Computed values

At the DD-r2SCAN level, Zn_C in diamond (C) (net magnetization 3 μB (q = +1), 2 μB (q = 0)) (remark: the spin is unsure) shows a (+/0) level relative to the valence band maximum of 1.10 eV and a (+/0) level's depth below the conduction band minimum of 4.48 eV.
At the HSE06 hybrid DFT level, Ir_Al in aluminum nitride AlN (total spin moment of 2 μB in the -2 charge state and 1 μB in the -3 charge state, with a metastable structure in the -3 charge state) shows a (2-/3-) level relative to the valence band maximum of 5.11 eV and a (2-/3-) level's depth below the conduction band minimum of 0.49 eV.
According to HSE06 hybrid DFT, Au on La's site in hexagonal La2O3 (P-3m1) (remark: spin-orbit coupling matters here, and is left out; less sure for a partly filled d or f shell; r2SCAN misplaces the host's 4f levels; the carriers may be the host's own; a charge may not be stable; the host's gap may be too narrow) has a (3+/2+) level relative to the valence band maximum of 0.79 eV, a (3+/2+) level's depth below the conduction band minimum of 4.44 eV, a (2+/0) level relative to the valence band maximum of 1.27 eV and a (2+/0) level's depth below the conduction band minimum of 3.96 eV.
At the r2SCAN with HSE06 band edges level, Re_Hf in ordered Hf0.5Zr0.5O2 (Cmmm) (remark: spin-orbit coupling matters here, and is left out; less sure for a partly filled d or f shell; the carriers may be the host's own; a charge may not be stable; the host's gap may be too narrow) shows a (2-/3-) level relative to the valence band maximum of 4.96 eV and a (2-/3-) level's depth below the conduction band minimum of 0.33 eV.
At the DD-r2SCAN level, a vacancy of Ga next to interstitial F in wurtzite GaN (P63mc) (net spin 2 μB at charge 0 and 1 μB at charge -1) (remark: the same atoms are lower as another defect; the spin is unsure) shows a (0/-) level relative to the valence band maximum of 1.88 eV and a (0/-) level's depth below the conduction band minimum of 1.81 eV.
At the HSE06 hybrid DFT level, a nearest-neighbor F_O–N_O pair in sinoite (Si2N2O) (most favourable atomic arrangement for each defect charge) (remark: not checked against measurements) shows a (+/0) level relative to the valence band maximum of 1.43 eV, a pressure coefficient of the (+1/0) charge transition level with respect to the valence band edge of 7 meV/GPa and a pressure coefficient of the (+1/0) transition level relative to the conduction band, as depth below the CBM of 51 meV/GPa.
According to DD-RSH-CAM + a hydrogenic model with r2SCAN's band mass, Ag_Pb in B1 PbS (remark: spin-orbit coupling matters here, and is left out; less sure for a partly filled d or f shell; this method missed its lab check) has a (0/-) level relative to the valence band maximum of 0.00 eV and a (0/-) level's depth below the conduction band minimum of 0.59 eV.
According to DD-r2SCAN, a nearest-neighbor Lu_Hf–W_Hf pair in monoclinic HfO2 (P2_1/c) (most favourable atomic arrangement for each defect charge) (remark: not checked against measurements) has a (0/-) level relative to the valence band maximum of 4.05 eV, a pressure coefficient of the (0/-1) charge transition level with respect to the valence band edge of 21 meV/GPa and a pressure coefficient of the (0/-1) transition level relative to the conduction band, as depth below the CBM of -13 meV/GPa.
At the HSE06 hybrid DFT level, a nearest-neighbor B_Si–C_i pair in Si (net magnetization 0 μB (q = +1), 1 μB (q = 0)) shows a (+/0) level relative to the valence band maximum of 0.15 eV and a (+/0) level's depth below the conduction band minimum of 0.99 eV.
According to HSE06 hybrid DFT, P_i in ordered GeSe0.25S0.75 (P-1) (ordered phase of the alloy) (remark: a lower state may be missing; a charge may not be stable; this method missed its lab check) has a (3+/+) level relative to the valence band maximum of 0.17 eV and a (3+/+) level's depth below the conduction band minimum of 1.47 eV.
According to DD-RSH-CAM, Ru_i in BiSbTe3 (P2/m) (ordered phase of the alloy) (remark: an unsure finite-size correction; a lower state may be missing; spin-orbit coupling matters here, and is left out; a less sure level; less sure for a partly filled d or f shell; a charge may not be stable; this method missed its lab check) has a (2+/+) level relative to the valence band maximum of 0.21 eV, a (2+/+) level's depth below the conduction band minimum of 0.26 eV, a (+/0) level relative to the valence band maximum of 0.22 eV and a (+/0) level's depth below the conduction band minimum of 0.25 eV.
According to HISS, a nearest-neighbor Sc_Si–V_Si pair in 4H-SiC (Si_h–Si_k site pair, M(q = -2) = 3 μ_B, M(q = -3) = 2 μ_B) (remark: the same atoms are lower as another defect; the spin is unsure; the pair isn't bound at some charges; this method missed its lab check) has a (2-/3-) level relative to the valence band maximum of 2.99 eV and a (2-/3-) level's depth below the conduction band minimum of 0.69 eV.
At the DD-PBE0 on r2SCAN geometries level, an extra Ag atom in hydrogenated amorphous silicon nitride (SiN:H) with 20% H (mean over cells' lowest sites) (remark: not checked against measurements; the glass is a bond-switching model; the guest binds to a flaw of the glass in some cells; charge or spin leaves the guest in some cells) shows a (2+/+) level relative to the valence band maximum of 0.52 eV.
According to DD-r2SCAN, a nearest-neighbor Ga_As–N_As pair in gallium arsenide GaAs (most favourable atomic arrangement for each defect charge) (remark: the spin is unsure) has a (0/-) level relative to the valence band maximum of 0.49 eV, a pressure coefficient of the (0/-1) charge transition level with respect to the valence band edge of -4 meV/GPa and a pressure coefficient of the (0/-1) transition level relative to the conduction band, as depth below the CBM of 117 meV/GPa.
According to HSE06 hybrid DFT, an Zn-for-Sn substitution with an adjacent S vacancy in isolated monolayer 1T-SnS2 (remark: one charge is never the lowest in HSE06 (negative U); such values missed their lab check) has a (+/0) level relative to the valence band maximum of 0.34 eV, a (+/0) level's depth below the conduction band minimum of 2.18 eV and a position of the +1/0 defect transition level relative to E_vac of -7.10 eV.
At the r2SCAN with HSE06 band edges level, As_Se in ordered Mg0.125Zn0.875Se (F-43m) (ordered alloy, 16e Wyckoff site, 4-fold Zn coordination, average bond length 2.47 Å) (remark: the host's gap may be too narrow; this method missed its lab check) shows a (+/0) level relative to the valence band maximum of 0.13 eV, a (+/0) level's depth below the conduction band minimum of 2.37 eV, a (0/-) level relative to the valence band maximum of 0.75 eV and a (0/-) level's depth below the conduction band minimum of 1.75 eV.
According to HSE06 hybrid DFT, Fe_Nb in B-Nb2O5 (remark: a charge may not be stable; less sure for a partly filled d or f shell; the host's gap is unsure; this method missed its lab check) has a (2-/3-) level relative to the valence band maximum of 3.41 eV and a (2-/3-) level's depth below the conduction band minimum of 0.67 eV.
According to DD-RSH-CAM, Ni on Ti's site in tetragonal PbTiO3 (P4mm) (remark: less sure for a partly filled d or f shell; a lower state may be missing; this method missed its lab check) has a (2-/3-) level relative to the valence band maximum of 3.00 eV and a (2-/3-) level's depth below the conduction band minimum of 0.86 eV.
According to HISS, a nearest-neighbor P_Si–O_i pair in α-quartz SiO2 (total spin moment of 0 μB in the +1 charge state and 1 μB in the 0 charge state, with a metastable structure in the 0 charge state) (remark: this method missed its lab check) has a (+/0) level relative to the valence band maximum of 3.47 eV and a (+/0) level's depth below the conduction band minimum of 5.51 eV.
At the r2SCAN meta-GGA level, O_i defect in amorphous Ga-Zn oxide, cation ratio Ga:Zn = 1:1 (where the defect of charge 0 is a peroxide species, first O coordinated to Ga at 1.93 Å and Zn at 2.02 Å, second to Zn at 1.96 and 1.96 Å) (remark: a learned potential made the glass; not checked against measurements, and a related check on crystals missed; one site in one model; may include the glass's own relaxation) shows a (0/2-) level relative to the valence band maximum of 0.69 eV.
At the HSE06 hybrid DFT level, O_i in cubic Y2O3 (Ia-3) (net magnetization 0 μB (q = +2), 1 μB (q = +1)) (remark: the host itself traps this carrier about as well) shows a (2+/+) level relative to the valence band maximum of 0.50 eV and a (2+/+) level's depth below the conduction band minimum of 5.16 eV.
According to r2SCAN with HSE06 band edges, Pt_Mg in normal spinel MgAl2O4 (remark: spin-orbit coupling matters here, and is left out; less sure for a partly filled d or f shell; the host's gap may be too narrow) has a (-/2-) level relative to the valence band maximum of 4.94 eV and a (-/2-) level's depth below the conduction band minimum of 2.24 eV.
According to r2SCAN+rVV10 on r2SCAN geometries, an isolated Ir atom dissolved in compacted a-SiO2 (cell average, taking the minimum-energy configuration from each cell) (remark: not checked against measurements; the glass is a bond-switching model) has a (3+/2+) level relative to the valence band maximum of 0.11 eV, a (2+/+) level relative to the valence band maximum of 1.66 eV, a (+/0) level relative to the valence band maximum of 2.30 eV and a (0/-) level relative to the valence band maximum of 3.93 eV.
According to DD-RSH-CAM, Nb on Al's site in AlSb (F-43m) (remark: spin-orbit coupling matters here, and is left out; less sure for a partly filled d or f shell) has a (0/-) level relative to the valence band maximum of 1.35 eV and a (0/-) level's depth below the conduction band minimum of 0.44 eV.